DFT results

compound  space group  theory  result  experiment
SrSnS3  No. 62  r2SCAN  density 4.37 g/cm³; energy above competing phases 4 meV/atom; cohesive energy 4.08 eV/atom  -
CdS2O7  P21/c  r2SCAN  density 2.89 g/cm³; energy above competing phases 15 meV/atom; cohesive energy 4.09 eV/atom  -
KVO2  No. 122  r2SCAN+U  density 3.23 g/cm³  -
K3NbSe4  I-43m  PBE  density 3.24 g/cm³; cohesive energy 3.62 eV/atom  -
CsLiZnO2  No. 119  r2SCAN  density 5.18 g/cm³; energy above competing phases -25 meV/atom; cohesive energy 3.56 eV/atom  -
LiCo3S4  No. 121  r2SCAN  density 3.60 g/cm³; energy above competing phases 84 meV/atom; cohesive energy 4.07 eV/atom; states at Fermi level 0.33 per eV per atom  -
NiIn2S4 (nickel indium sulfide)  No. 164  r2SCAN+rVV10  density 4.44 g/cm³; energy above competing phases 59 meV/atom; cohesive energy 3.85 eV/atom  NiIn2S4 (spinel, Fd-3m): density 4.794 g/cm³ (X-ray density)
LiCu2NbS4  No. 82  r2SCAN  density 3.79 g/cm³; energy above competing phases 51 meV/atom; cohesive energy 4.33 eV/atom  -
V4C3  No. 221  r2SCAN  density 5.76 g/cm³; energy above competing phases 207 meV/atom; cohesive energy 6.37 eV/atom; states at Fermi level 0.63 per eV per atom  -
YPd4AuAl2  No. 139  r2SCAN  density 9.89 g/cm³; energy above competing phases -1 meV/atom; cohesive energy 4.81 eV/atom; states at Fermi level 0.21 per eV per atom  -
CaBe2Sb2  No. 164  r2SCAN  density 4.52 g/cm³; energy above competing phases 50 meV/atom  -
Li2BeO2  Ibam  r2SCAN  density 2.41 g/cm³; energy above competing phases 47 meV/atom; cohesive energy 4.87 eV/atom  -
LaNI  No. 12  r2SCAN  density 5.61 g/cm³; energy above competing phases 56 meV/atom; cohesive energy 4.87 eV/atom  -
Sr2LuWO6  C2/m  r2SCAN+U  density 7.65 g/cm³; energy above competing phases 2 meV/atom  -
VOF (vanadium(III) oxyfluoride)  No. 65  r2SCAN+rVV10  density 4.42 g/cm³; energy above competing phases 82 meV/atom; cohesive energy 5.81 eV/atom  VOF (rutile, P42/mnm): density 4.46 g/cm³ (directly observed density)
Zr2Ta2Os7Ga3  No. 166  r2SCAN  density 15.96 g/cm³; cohesive energy 7.01 eV/atom; states at Fermi level 0.33 per eV per atom  -
EuGa2H8  No. 87  r2SCAN  density 2.82 g/cm³; energy above competing phases 87 meV/atom; cohesive energy 2.57 eV/atom  -
Lu2Si2O7  C2/m  PBE  density 6.07 g/cm³; energy above competing phases -22 meV/atom; cohesive energy 6.76 eV/atom  density 6.23 g/cm³ (thortveitite type, monoclinic)
AgAlSiS4  Pc  PBE  density 3.07 g/cm³; energy above competing phases 33 meV/atom; cohesive energy 3.95 eV/atom  -
elpasolite Cs2KCoF6  -  r2SCAN+rVV10  density 4.66 g/cm³; cohesive energy 4.12 eV/atom  -
Ta3I7  C2/m  r2SCAN+rVV10  density 7.05 g/cm³; energy above competing phases 31 meV/atom; cohesive energy 4.04 eV/atom  Ta3I7 (Cmce): density 6.85 g/cm³
Sr3P4  Fdd2  r2SCAN+rVV10  density 3.56 g/cm³; energy above competing phases -21 meV/atom; cohesive energy 4.02 eV/atom  -
Ti2MnCu  No. 129  r2SCAN  density 6.51 g/cm³; cohesive energy 4.26 eV/atom; states at Fermi level 0.40 per eV per atom  -
Tm2S3  R-3c  r2SCAN  density 5.97 g/cm³; energy above competing phases 13 meV/atom  Tm2S3 (Ho2S3 type, P21/m): density 6.27 g/cm³